* hexagonal Mg2PdIn [No. 194]: r2SCAN λ_dip (reflectance) 480 nm, R at the reflectance dip 55 %